Calculated properties

r²SCAN+rVV10 run on interstitial Nb inside the layer in free-standing monolayer 2H-WSe2 (remark: the same atoms are lower as another defect; such values missed their lab check) finished: transition level above valence band (+1/0) = 0.89 eV, transition level below conduction band (+1/0) = 0.81 eV, transition level relative to the vacuum level (+1/0) = -4.45 eV, transition level above valence band (0/-1) = 1.47 eV, transition level below conduction band (0/-1) = 0.23 eV, transition level relative to the vacuum level (0/-1) = -3.87 eV
DD-r²SCAN run on baddeleyite (zirconia), Ta at the Zr position adjacent to N at the O position, lowest-energy structure taken separately for each charge (remark: its two charges lie on unlike sites or axes; not checked against measurements) finished: transition level above valence band (0/-1) = 5.38 eV, pressure coefficient of the transition level's height above the valence band (0/-1) = 26 meV/GPa, pressure coefficient of the transition level's depth below the conduction band (0/-1) = -24 meV/GPa
HISS run on monoclinic hafnium oxide (#14), Cu interstitial adjacent to La at the Hf position, spin-polarized, total moment 1 μB at charge state +1 and 0 μB at charge state 0 (remark: this method missed its lab check) finished: transition level above valence band (+1/0) = 3.21 eV, transition level below conduction band (+1/0) = 3.37 eV
DD-r²SCAN run on c-indium oxide, Au at the In position, In site, CN = 6 (O), d_avg = 2.18 Å, M = 1 μB (q = +1), 0 μB (q = 0), metastable at q = 0 (remark: one charge is never the lowest (negative U)) finished: transition level above valence band (+1/0) = 2.01 eV, transition level below conduction band (+1/0) = 1.51 eV
rev-vdW-DF2 run on isolated In adatom on an unsupported GaS monolayer (remark: such values missed their lab check) finished: transition level above valence band (+1/0) = 1.92 eV, transition level below conduction band (+1/0) = 0.51 eV, transition level relative to the vacuum level (+1/0) = -4.53 eV, transition level above valence band (0/-1) = 2.22 eV, transition level below conduction band (0/-1) = 0.20 eV, transition level relative to the vacuum level (0/-1) = -4.22 eV
r²SCAN+rVV10+SOC run on Sb-for-Bi substitution in a freestanding monolayer of BiOCl (remark: such values missed their lab check) finished: transition level above valence band (0/-2) = 3.58 eV, transition level below conduction band (0/-2) = -0.73 eV, transition level relative to the vacuum level (0/-2) = -4.16 eV, transition level above valence band (+2/0) = 0.65 eV, transition level below conduction band (+2/0) = 2.20 eV, transition level relative to the vacuum level (+2/0) = -7.09 eV
DD-RSH-CAM run on cubic zinc sulfide, C at the S position (remark: a charge may not be stable) finished: transition level above valence band (0/-1) = 1.58 eV, transition level below conduction band (0/-1) = 2.51 eV
DFT-r2SCAN run on θ-Al2O3 (C2/m), F on O's site, on the O site with 3 Al neighbours at a mean 1.79 Å, net spin 0 μB at charge +1 and 1 μB at charge 0, in a metastable form at charge +1 (remark: one charge is never the lowest (negative U); this method missed its lab check) finished: transition level above valence band (+1/0) = 5.06 eV, transition level below conduction band (+1/0) = 0.51 eV
DD-RSH-CAM run on tetragonal InAlP₂ (#115), Sn at the P position (remark: a charge may not be stable; this method missed its lab check) finished: transition level above valence band (+2/+1) = 0.06 eV, transition level below conduction band (+2/+1) = 2.32 eV
r²SCAN with HSE06 band edges run on tausonite (strontium titanate), vanadium at the Sr position (remark: less sure for a partly filled d or f shell; a charge may not be stable; the host's gap is unsure; this method missed its lab check) finished: transition level above valence band (+3/+2) = 1.76 eV, transition level below conduction band (+3/+2) = 1.57 eV, transition level above valence band (+2/+1) = 1.95 eV, transition level below conduction band (+2/+1) = 1.38 eV
G₀W₀@r²SCAN + r²SCAN relaxation energies run on HZO (#4), Na at the Zr position, atomically ordered alloy (remark: the host's gap may be too narrow; the carriers probably lie mostly on the host's atoms; not converged with the cell's size; not checked against measurements) finished: transition level above valence band (+1/-1) = 1.10 eV
DD-RSH-CAM run on cubic Al₈SbAs₇ (#216), K at the Al position, ordered alloy, 16e site, 4 As neighbours at a mean 2.48 Å (remark: a charge may not be stable; a less sure level) finished: transition level above valence band (+1/0) = 0.04 eV, transition level below conduction band (+1/0) = 1.74 eV